Crystal, Space group, System, Functional, Remark, Result
Ag2GeSTe2, #36, "(010) surface, 7.3 Å film", TM, -, CBM depth below vacuum 4.39 eV
Zr4IrRhCo2, #38, -, DFT (PBEsol), -, "polycrystalline longitudinal sound velocity 5.066 km s⁻¹; speed of sound (shear waves, polycrystal) 2.378 km s⁻¹; θD from elastic constants 310.7 K"
BaIr2BAs, #107, "(100) surface, 6.0 Å film", DFT (PBEsol), -, E_vac − EF 4.10 eV
NaLi4NBr2, #166, "(11-20) surface, 3.8 Å film", HSE12s, -, CBM depth below vacuum 1.84 eV
MnRuCoGa, #216, "(110) surface, 6.1 Å film", DFT (PBEsol), -, surface formation energy 2.37 J/m2
Mg8Au3Sn2, Cmmm, "(010) surface, 6.8 Å film", DFT (PBEsol), -, E_vac − EF 4.42 eV
V2MoCr, #225, "(110) surface, 6.3 Å film", r2SCAN+rVV10, -, electronic density of states near the Fermi level (within about 0.2 eV) 1.201 states/eV per atom
Pd2Te3, #166, "(11-20) surface, 8.2 Å film", PET-OMat-S (machine-learned potential), -, surface formation energy 0.51 J/m2
Gd2Ge2O7, C2/m, "(110) surface, 16.6 Å film", DFT (r2SCAN), -, ionization energy 6.57 eV
anti-bixbyite Mg3N2, -, "fluorine substituting for nitrogen (F_N) (site 1 of 2), 1 in 16", DFT (PBEsol), -, substitution energy E_sub -1.34 eV
MgRh2In, #123, "neutral missing indium atom (v_In), 32-atom cell, from the pure elements", r2SCAN+SOC, doubtful: it includes the strain energy of another functional's geometry, defect formation enthalpy ΔHf 4.13 eV
Tl2HfSe3, P21/m, "sheet, 1 layer", hybrid DFT (HSE06), -, ionization energy 4.33 eV
HoAgTe2, #113, -, DFT (r2SCAN), -, electronic density of states near the Fermi level (within about 0.2 eV) 0.710 states/eV per atom; spin polarization near EF -72.06 %; maximum local spin moment 3.781 μ_B
In2ZrSe3, #11, "isolated sheet, 1 layer", rVV10, -, ΔEf -0.75 eV atom⁻¹
BaLa2Se3, #164, "tellurium substituting for selenium (Te_Se) (next to 3 Ba and 3 La), 1 in 12", hybrid DFT (HSE06), -, electronic density of states near the Fermi level (within about 0.4 eV) 0.325 states/eV per atom
SnCoGe, #216, "(110) surface, 10.4 Å film", r2SCAN+rVV10, -, E_vac − EF 4.67 eV
Ti5Si3N, #193, "neutral missing titanium atom (v_Ti) (17-fold site), 36-atom cell", r2SCAN+D3(BJ)-ATM, -, electronic density of states near the Fermi level (within about 0.4 eV) 0.533 states/eV per atom
IrGe4, #152, "rhenium substituting for iridium (Re_Ir), 1 in 6", rev-vdW-DF2, -, electronic density of states near the Fermi level (within about 0.4 eV) 0.314 states/eV per atom
CuBSSe, Cc, -, hybrid DFT (HSE06), -, volume per atom 15.5 Å^3/atom
Cs4In2S5, #2, -, LC-ωPBE+SOC, -, theoretical width of the largest electronic gap close to EF 8.345 eV; theoretical E_gap (HOMO-LUMO) 8.345 eV
SrCaPtAl, R3m, "Au substituting for Pt, 25% Au", DFT-LDA, -, electronic density of states near the Fermi level (within about 0.4 eV) 0.778 states/eV per atom
Ni2CuAuTe8, C2/m, -, DFT (r2SCAN), -, volume per atom 24.9 Å^3/atom
MgPtSn, F-43m, "neutral Pt vacancy, 24-atom cell", LDA (VWN), -, electronic density of states near the Fermi level (within about 0.4 eV) 0.436 states/eV per atom
Ga2SeS, #160, "neutral antisite gallium on the sulfur sublattice (Ga_S), 28-atom cell, from the pure elements", r2SCAN+D3(BJ), -, defect formation enthalpy ΔHf 3.63 eV